DFT results

We ran r2SCAN+rVV10 on polar orthorhombic (Pca21) Hf0.5Zr0.5O2 with Ti on 6.25% of the cation sites (clamped to the polar phase's (001) plane at +2% biaxial strain, in its own lowest orientation, one quasi-random Hf15Zr15Ti2O64 cell) and found that its mean Bader charge of Ti is 2.36 e, its mean Bader charge of Hf is 2.73 e, its mean Bader charge of Zr is 2.69 e and its mean Bader charge of O is -1.34 e. We ran r2SCAN+rVV10 on polar orthorhombic (Pca21) ZrO2 with Ti on 6.25% of the cation sites (clamped to the polar phase's (111) plane at -1% biaxial strain, in its own lowest orientation, one quasi-random Zr30Ti2O64 cell) and found that its mean Bader charge of Ti is 2.35 e, its mean Bader charge of Zr is 2.69 e and its mean Bader charge of O is -1.33 e. When antipolar orthorhombic (Pbca) HfO2 with Ti on 6.25% of the cation sites (clamped to the polar phase's (111) plane at -1% biaxial strain, in its own lowest orientation, one quasi-random Hf30Ti2O64 cell) is calculated with r2SCAN+rVV10, the mean Bader charge of Ti is 2.36 e, the mean Bader charge of Hf is 2.73 e and the mean Bader charge of O is -1.35 e.